First-principles data

1. first intermediate in the aqueous cleavage of the In-O bond of In(OH)2(H2O)-OSi(OH)3 (a cluster model of a silicate of In) by HF2⁻, 3 further explicit waters, etchant at 1 mol/L, a path on which the metal first binds the new group; at this point: with the bond whole and a new group other than water on the metal: B3LYP-D4/C-PCM indium–oxygen separation along the bond to the leaving group 2.133 angstrom, internuclear separation R(In–F) of the new bond 2.075 angstrom, angle of the new bond relative to the bond to the leaving group 170 °
2. amorphous-phase Ga₂O₃, O atom (bonded to 3 Ga at 1.83 to 2.07 Å), quenched, defect-free, sample ID 7: LAK on r2SCAN geometries (remark: such values missed their lab check; a learned potential made the glass) ¹⁷O quadrupolar coupling constant C_Q 5.06 MHz
3. a-InGaZnO (In:Ga:Zn = 2:3:1), O atom (bonded to 1 In and 2 Ga; 3.58 Å from the defect) at an O vacancy (charge +2; the missing O was bonded to 3 In; nearest metals In at 2.2 Å, In at 2.4 Å, In at 2.7 Å, Ga at 2.8 Å and Zn at 3.3 Å): HSE06 on r2SCAN geometries (remark: such values missed their lab check; a learned potential made the glass) ¹⁷O quadrupolar coupling constant C_Q 4.28 MHz
4. Mo in Im3̄m, #229, Mo-site Sb at an edge dislocation with b ∥ ⟨100⟩, b = ⟨100⟩, ξ ∥ ⟨011⟩, (011) glide plane, defect repeated periodically every 8.9 Å along the line: PBEsol shortest interatomic distance to Sb in the bulk crystal 2.77 angstrom, Löwdin partial charge of Sb in bulk material 0.05 e
5. Ni2Al3 in P-3m1, Mn migration by the vacancy mechanism, on Ni's site, paired with a vacancy of Ni: r2SCAN (remark: this method missed its lab check; the whole cell distorts, so it may depend on the cell's size) diffusion activation energy at constant vacancy concentration 2.50 eV
6. solid Pb(C6H12NS2)2 (C6H12NS2 has SMILES CCN(C(=S)[S-])C(C)C), molecular crystal, space group C2/c, Z = 2 in the primitive cell: rev-vdW-DF2 (remark: this method missed its lab check on differences between like compounds; melting and decomposition are ignored; this method overstates metal-organics' vapor pressures, on average over tenfold; a very soft mode may overstate the entropy and pressure; this functional's sublimation energies depend on the pseudopotentials) log10 of the 25 °C saturation vapor pressure in Pa -11.5, log10 of the 225 °C saturation vapor pressure in Pa 0.5, log10 of the 275 °C saturation vapor pressure in Pa 2.1, log10 of the 325 °C saturation vapor pressure in Pa 3.4, sublimation temperature T_sub at a vapour pressure of 1 mmHg 550 K
7. bare (101̄0) facet of hexagonal wurtzite ZnO, surface Zn atom (bonded to 3 O, and to C of the adsorbate; 0.3 Å above the adsorbate-free surface's top heavy atom) beside the adsorbed product of the step GaMe3 → GaMe2* + Me*, areal coverage of 0.75 per square nanometer: r2SCAN ΔSCF on r2SCAN+rVV10 geometries (remark: its lab check passed, but had no case like this; the product may have lower forms) Zn 2p3/2 relative binding energy (substrate line set to zero) -0.24 eV, Zn 2p3/2 core-level shift excluding final-state screening, relative to the same line of the substrate -0.03 eV, Zn 2p3/2 XPS shift due to final-state effects, measured from the substrate's own peak -0.21 eV
8. the reaction Ni(Me-amd)* + H* → Ni* + HMe-amd* on Ni/Si-terminated NiSi(010) (axes b < a < c), HMe-amd: N,N'-dimethylacetamidine, Me-amd: N,N'-dimethylacetamidinate: r2SCAN+rVV10//rev-vdW-DF2 (remark: the same calculation in rev-vdW-DF2 missed its lab check; the saddle is only one stage's, and another may be higher; DFT didn't follow the whole path) ETS − EIS, with the reactants adsorbed separately as the initial state 1.42 eV
9. surface reaction WO(C₂H₅)Cl₃(ads) + H(ads) → WOCl₃(ads) + C₂H₆(ads) on W(110): rev-vdW-DF2 (remark: a lower path, on which other bonds change too, may exist; the barrier may be far too high, as the path may not begin at the reactant's lowest pose) dTS(W-C), breaking bond 2.40 angstrom, C-H bond length in the transition state (forming bond) 1.34 angstrom, TS imaginary mode frequency with a frozen slab (absolute value) 464 cm-1, net adsorbate charge at the transition state from Bader analysis -1.99 e, change in forward activation energy on including zero-point energy 0.01 eV
10. GaInZnO₄ in R3m, #160, point defect Gd(In), ordered supercell, charge state 0, isotropic average: PBEsol (partly with r2SCAN force constants) + T-matrix and Boltzmann transport (remark: the same calculation in r2SCAN missed its lab check; the real, disordered material conducts heat much less well) lattice heat conductivity for 1 × 10¹⁷ defects per cubic centimetre at 300 K 22.7 W/(m K), kL (300 K, defect conc. 1e18 cm⁻³) 22.7 W/(m K), κL at 300 K with 1 × 10¹⁹ defects/cm³ 22.5 W/(m K), lattice thermal conductivity at 300 K for a defect concentration of 1 × 10²⁰ cm⁻³ 20.7 W/(m K), phonon thermal conductivity at 300 K and a defect density of 1 × 10²¹ cm⁻³ 15.1 W/(m K)
11. IrO2 in P42/mnm, Zr migration by the vacancy mechanism, on Ir's site, paired with a vacancy of Ir: optB86b-vdW on r2SCAN geometries (remark: not checked against measurements; a structure wasn't relaxed in its final electronic state; activation energies built on it missed their lab check) diffusion barrier along [001] 4.74 eV, upper-bound activation energy for migration in three dimensions 4.74 eV, energy of the highest solute–vacancy exchange transition state above the lowest-energy solute–vacancy pair 2.60 eV
12. reaction Al(iPr-amd)(CH3)2* → Al(iPr-amd)(CH3)* + CH3* on Co(0001), iPr-amd: N,N'-diisopropylacetamidinate: RPBE//rev-vdW-DF2 (remark: this method puts whole depositions too far uphill) ΔE_rxn (species adsorbed separately) 0.02 eV
13. Si4O5N2 on Si(001), Si atom (bonded to 3 O at 1.62 to 1.68 Å and 1 N at 1.75 Å; 4.4 Å from the defect's centre; 2.8 Å into the amorphous Si4O5N2 from the other interface) at interstitial H (charge +1; 4.9 Å into the amorphous Si4O5N2 from the interface) in a stack: r2SCAN ΔSCF on HSE06 geometries (remark: atoms' shifts narrowly missed their lab check; one small model of the interface; the frozen core made Si's shifts 12% too large in test molecules; includes this model's interface dipole) binding-energy shift of the Si 2p photoemission line from its mean position in the defect-free Si interior 4.69 eV
14. α-Al₂O₃ in R3̄c, #167, C(Al)–Cl(O), charge +1, spin 1/2, about C1 symmetry, nucleus: Al with 6 O at 1.85 to 2.17 Å, 2.8 Å from the atom with the most spin: r2SCAN on HSE06 geometries (remark: the isotropic part lacks core polarization) isotropic component of the aluminum-27 hyperfine interaction 12.2 MHz, ²⁷Al dipolar hyperfine coupling b (A∥ = a_iso + 2b) 1.21 MHz
15. InAlP2 in P-4m2, C on Al's site: G0W0 from r2SCAN + r2SCAN relaxation energies (remark: not converged with the cell's size; not checked against measurements) donor level (+1/0) above Ev 1.42 eV, acceptor level (0/-1) above Ev 1.62 eV
16. gaseous IrCp(OH2), name: aqua(cyclopentadienyl)iridium: G0W0@ωB97X-D3(BJ)//ωB97X-D3(BJ) (remark: not checked against measurements; a ground state's spin is unsure) ionisation energy of occupied level 7, counted from the highest, degenerate levels grouped 7.8 eV, ionisation energy of occupied level 8, counted from the highest, degenerate levels grouped 9.2 eV, ionisation energy of occupied level 9, counted from the highest, degenerate levels grouped 9.9 eV, ionisation energy of occupied level 10, counted from the highest, degenerate levels grouped 12.8 eV, ionisation energy of occupied level 11, counted from the highest, degenerate levels grouped 12.8 eV, ionisation energy of occupied level 12, counted from the highest, degenerate levels grouped 13.5 eV